First-principles data

Q: What does r2SCAN+rVV10 give for orthorhombic gallium(II) oxide (GaO) (Pnnm, #58)?
A: The ρ is 4.77 g/cm3 and the cohesive energy is 4.69 eV/atom.

Task: estimate the r2SCAN+rVV10 result for Ni2SeS (R3m).
Answer: ρ 6.49 g/cm3, decomposition energy (negative if stable) 28 meV per atom, cohesive energy 4.30 eV/atom and DOS(E_F) 0.42 per eV per atom

Task: estimate the r2SCAN+rVV10 result for monoclinic V₂Se₃ (C2/m, #12).
Answer: ρ 5.69 g/cm3, cohesive energy 4.56 eV/atom and DOS(E_F) 0.489 per eV per atom

Q: What does r²SCAN give for hexagonal BaMn₃RuF₁₁ (P6₃, #173)?
A: The ρ is 4.50 g/cm3, the decomposition energy (negative if stable) is 75 meV per atom and the cohesive energy is 4.61 eV/atom.

Task: estimate the r²SCAN result for monoclinic NaAlTe₂ (C2/m, #12).
Answer: ρ 3.49 g/cm3, decomposition energy (negative if stable) 38 meV per atom and cohesive energy 3.10 eV/atom

Q: What does r2SCAN+rVV10 give for LiAlGe2As4 (I-4)?
A: The ρ is 4.42 g/cm3, the decomposition energy (negative if stable) is 29 meV per atom and the cohesive energy is 3.51 eV/atom.

Task: estimate the r²SCAN result for monoclinic Li₃C₂Br (Cm, #8).
Answer: ρ 2.10 g/cm3, decomposition energy (negative if stable) 60 meV per atom and cohesive energy 4.13 eV/atom

Q: What does r²SCAN give for orthorhombic AgScIr₂O₆ (Pnma, #62)?
A: The ρ is 8.89 g/cm3, the decomposition energy (negative if stable) is 172 meV per atom and the cohesive energy is 5.22 eV/atom.